According to GGA-PBEsol, D023 MnPd3 (biaxially strained by -4.5% in the (001) plane, cell otherwise fixed) has a DOS within ~0.2 eV of EF of 1.094 states/eV per atom, a DOS spin polarization near EF of 10.61 %, a maximum spin magnetic moment on a single atom of 3.641 μ_B, a total energy per atom referenced to zero strain of 82.18 meV/atom and a mean biaxial stress (tension positive) of -22.31 GPa. As measured, unstrained MnPd3 (tetragonal, I4/mmm) has an ordered moment of 4.1 μB (for Mn, 77 K).

At the PBEsol+D3(BJ) level, AsFCl2 [Cm] (at 4 GPa) shows a direction-averaged hole mass mh (harmonic mean) of 1.126 m_0.

At the GGA-PBEsol level, Hf5Si3 [P63/mcm] (same cell size and shape as Ti5Si3) shows a DOS within ~0.4 eV of EF of 0.397 states/eV per atom.

According to rSCAN, Ba3Ti2O7 [Imm2] ((010) plane strained biaxially by -3%) has an average electron effective mass of 0.64 m_0.